DFT results

formula & system & theory & remark & result \\
\hline
P-for-W substitution at the CSL interface of tetragonal WSi$_{2}$(110) and TiN(111) (Ti-terminated) & 1 solute per 0.71 nm², 4:9 surface unit cell match, twist angle 0.2°, TiN strain 1.2% and 0.4% & DFT (r2SCAN) & not checked against measurements; an idealized interface, with no sites tried inside the TiN; the conductor would break within itself first & segregation energy at the TiN fracture surface relative to substitutional solute in bulk WSi$_{2}$ (negative if favourable) -6.64 eV \\
Cl substituting for Si at the coincidence interface of tetragonal WSi2(110) with Si-terminated 3C-SiC(111) & 1 solute per 0.71 nm², 4:9 surface unit cell match, twist angle 0.2°, SiC strain -1.7% and -2.5% & DFT (r2SCAN) & not checked against measurements; an idealized interface, with no sites tried inside the SiC; includes a transfer of charge that parted faces wouldn't have & segregation energy at the SiC fracture surface relative to substitutional solute in bulk WSi$_{2}$ (negative if favourable) -6.24 eV \\